DFT results

At the MACE-MPA-0+D3(BJ) (machine-learned potential) level, TaNbO5 [Cm] shows a V/N of 17.3 Å³/atom.